[HSE06] MnSr2Si2O7 (space group #113), (110) surface plane, outermost layer SiO, subsurface 2 O, from the bulk band edges: E_vac − E_CBM = 1.3 eV
[HSE06] Ba2SnF8 (space group C2/m), (20-1) surface, ending in F over F and Ba, from the bulk band edges: E_vac − E_CBM = 3.5 eV
[HSE06] Sr2Si5N8 (space group #31), (100) surface plane, outermost layer half a plane of Si2N4, subsurface Sr2Si3N4, from the bulk band edges: E_vac − E_CBM = 1.6 eV
[HSE06] Ir2S3 (space group #60), (010) surface plane, outermost layer S, subsurface 2 S, from the bulk band edges: E_vac − E_CBM = 4.5 eV
[r2SCAN] ZrY3O6 (space group #148), (21-31) surface plane, outermost layer O, subsurface 2 O, from the bulk band edges: E_vac − E_CBM = 2.5 eV
[r²SCAN+rVV10] SeO2 (space group P42/mbc), (201) surface, ending in O over Se, from the bulk band edges: E_vac − E_CBM = 3.7 eV
[r²SCAN+rVV10] K3Ta2S11 (space group C2/c), (100) surface, ending in K over S and S, from the bulk band edges: E_vac − E_CBM = 2.8 eV
[r²SCAN+U] FeCaBaF7 (space group #13), (001) surface plane, outermost layer 3 F, subsurface Ba, from the bulk band edges: E_vac − E_CBM = 3.5 eV
[HSE06] rock-salt CaS, (110) surface plane, outermost layer half a plane of CaS, subsurface CaS, from the bulk band edges: E_vac − E_CBM = 2.0 eV
[HSE06] In2Ba3P4 (space group #15), (001) surface plane, outermost layer half a plane of Ba, subsurface In, from the bulk band edges: E_vac − E_CBM = 1.8 eV
[r2SCAN] Sr7Hf(BO3)6 (space group R-3), (10-11) surface, ending in Sr over O, from the bulk band edges: E_vac − E_CBM = -0.1 eV
[r²SCAN+U] BaZnMnF6 (space group P312), (11-20) surface, ending in F over F and F, from the bulk band edges: E_vac − E_CBM = 2.3 eV
[HSE06] Li2AlO4B (space group #14), (100) surface plane, outermost layer O, subsurface Li, from the bulk band edges: E_vac − E_CBM = 1.3 eV
[r2SCAN] delafossite-type TaCuN2, (01-15) surface plane, outermost layer half a plane of Cu, subsurface TaN2, from the bulk band edges: E_vac − E_CBM = 3.8 eV
[r²SCAN+rVV10] CaSr5Te6 (space group #12), (010) surface plane, outermost layer Sr2Te2, subsurface SrCaTe2, from the bulk band edges: E_vac − E_CBM = 2.6 eV
[r2SCAN] NiSi64 (space group #215), (100) surface plane, outermost layer NiSi8, subsurface 8 Si, from the bulk band edges: E_vac − E_CBM = 4.4 eV
[HSE06] ZrBa6O8 (space group #225), (110) surface plane, outermost layer half a plane of Ba, subsurface 2 O, from the bulk band edges: E_vac − E_CBM = -0.4 eV
[r2SCAN] RbK2PdF5 (space group P4/mbm), (110) surface, ending in half a plane of Rb2F2 over K, from the bulk band edges: E_vac − E_CBM = 2.8 eV
[r²SCAN+rVV10] Ba3BAsS7 (space group #62), (102) surface plane, outermost layer 2 S, subsurface Ba2S2, from the bulk band edges: E_vac − E_CBM = 3.3 eV
[r2SCAN] Cu2Li2TeO6 (space group #12), (10-1) surface plane, outermost layer O, subsurface 2 O, from the bulk band edges: E_vac − E_CBM = 4.5 eV
[r²SCAN+rVV10] BaCuTaS4 (space group P21/m), (11-2) surface, ending in CuS over BaS, from the bulk band edges: E_vac − E_CBM = 3.7 eV
[r2SCAN] monoclinic NaSbS2, (110) surface plane, outermost layer Na, subsurface S, from the bulk band edges: E_vac − E_CBM = 3.0 eV
[r²SCAN+rVV10] Cs2PoI6 (space group #225), (110) surface plane, outermost layer half a plane of I, subsurface Cs2PoI2, from the bulk band edges: E_vac − E_CBM = 4.6 eV
[HSE06] NiCu4Si2S7 (space group #1), (-111) surface plane, outermost layer Cu, subsurface S and SiS, from the bulk band edges: E_vac − E_CBM = 4.5 eV